First-principles data

amorphous SiO2/largely crystalline HfO2 with an oxide layer of 75% Mg and 25% La
functional: r2SCAN with HSE06's opening
remark: a learned potential made the glass
calculated slab bandgap: 4.878 eV

interface between largely disordered PbSc and amorphous Al₂O₃, with 4.5 interfacial O atoms per nm²
functional: r2SCAN
remark: a learned potential made the glass; this method failed its lab check
effective metal work function: 3.913 eV

film of TaN(101̄0) [P6̄m2] on ZnSnSb₂(100)
functional: r2SCAN+rVV10
smallest cross-interface atomic separation: 3.03 Å
interface dipole barrier: 0.99 eV

Hf₃Rh₅–SiGe(001) interface
functional: r2SCAN
γ_int: 0.37 J m-2

CoIn₂–ZnO(101̄0) interface
functional: r2SCAN with HSE06 band edges
remark: this method failed its lab check
Φ_Bn: 0.11 eV
Φ_Bp: 2.39 eV

Bi₄Se₃(0001)/SrF₂(111) Schottky contact
functional: r2SCAN+rVV10 with HSE06 band edges
remark: this method failed a lab check: a barrier's change between two metals on one substrate
Φ_Bn: 4.16 eV
Φ_Bp: 4.91 eV

Ca–Ge(110) interface
functional: r2SCAN
γ_int: -2.34 J m-2

F-43m CuBr(100) on R-3 La4Ti3O12(10-14)
functional: r2SCAN+rVV10
ideal work of separation (W_sep): 0.80 J m-2
smallest cross-interface atomic separation: 1.86 Å
interface dipole barrier: 2.10 eV

As in place of Si at the interface of TiN(111) on 4H-SiC(0001), 3.05×10¹⁴ per cm²
functional: r2SCAN
remark: the cell has a built-in field; a lone dopant may differ; an idealized interface; this method failed its lab check on Si and Ge
electron Schottky barrier height: 0.35 eV
valence-band Schottky barrier: 2.25 eV

CrB₄(100)/YOF(0001) Schottky contact
functional: r2SCAN+rVV10 with HSE06 band edges
remark: this method failed a lab check: a barrier's change between two metals on one substrate
Φ_Bn: 2.06 eV
Φ_Bp: 4.60 eV

Re(0001)–Pb-ended PbTiO₃(100) (tetragonal perovskite structure) interface
functional: r2SCAN+rVV10 with HSE06 band edges
Φ_Bn: 0.82 eV

film of B₁₃C₂(0001) on TiAl(101)
functional: r2SCAN+rVV10
ideal work of separation (W_sep): 4.47 J m-2
smallest cross-interface atomic separation: 2.13 Å
contact potential difference (CPD): 0.88 eV